First-principles data

- Fe3IrO6 (No. 148): r²SCAN net magnetic moment μ 0.00 Bohr magnetons per atom
- ReFeNi2 (P4/mmm): r²SCAN (remark: the magnetic order is undecided) net magnetic moment μ 0.00 Bohr magnetons per atom
- Ta2CuB2 (No. 71): r²SCAN net magnetic moment μ 0.00 Bohr magnetons per atom
- Li7Ti2S6 (No. 148): r²SCAN (remark: the magnetic order is undecided) net magnetic moment μ 0.20 Bohr magnetons per atom
- Cu3ScO3 (No. 52): r²SCAN+rVV10 net magnetic moment μ 0.00 Bohr magnetons per atom
- LiVN (F-43m): r²SCAN (remark: the magnetic order is undecided) net magnetic moment μ 0.64 Bohr magnetons per atom
- CoGaSb2 (No. 64): r²SCAN+rVV10 net magnetic moment μ 0.00 Bohr magnetons per atom
- Sc4InN5 (No. 166): r²SCAN net magnetic moment μ 0.00 Bohr magnetons per atom
- YInHfTe5 (No. 62): r²SCAN+rVV10 net magnetic moment μ 0.00 Bohr magnetons per atom
- MnAl2 (No. 71): r²SCAN net magnetic moment μ 0.00 Bohr magnetons per atom
- Re3Fe4Pd (No. 187): r²SCAN net magnetic moment μ 0.00 Bohr magnetons per atom
- Zr3Be4Si2 (P-62m): r²SCAN net magnetic moment μ 0.00 Bohr magnetons per atom
- CoZn2In (No. 63): r²SCAN net magnetic moment μ 0.00 Bohr magnetons per atom
- K4FeTe3 (P213): r²SCAN net magnetic moment μ 0.00 Bohr magnetons per atom
- MnNi4 (No. 87): r²SCAN net magnetic moment μ 1.29 Bohr magnetons per atom; vs expt.: Ni0.8Mn0.2 (alloy): saturation moment per atom 0.43 μB (96 K, at elevated temperature, not extrapolated to 0 K, magnetization)
- Ir2WO6 (No. 136): B3LYP net magnetic moment μ 0.00 Bohr magnetons per atom
- Hf3Te5 (No. 147): r²SCAN+rVV10 net magnetic moment μ 0.00 Bohr magnetons per atom
- Li3Mn8O16 (No. 6): r²SCAN+U net magnetic moment μ 0.85 Bohr magnetons per atom
- Cd3Fe5Ga4S16 (P1): r²SCAN (remark: the magnetic order is undecided) net magnetic moment μ 0.14 Bohr magnetons per atom
- Mn2AlGe2 (No. 12): r²SCAN net magnetic moment μ 0.00 Bohr magnetons per atom
- Ni2O3 (No. 43): r²SCAN+U net magnetic moment μ 0.40 Bohr magnetons per atom
- HfO(CO3) (Pbca): r²SCAN+rVV10 net magnetic moment μ 0.00 Bohr magnetons per atom
- Sr2GeO3 (No. 1): r²SCAN net magnetic moment μ 0.00 Bohr magnetons per atom
- Ni6FeO7 (No. 5): r²SCAN+U net magnetic moment μ 0.00 Bohr magnetons per atom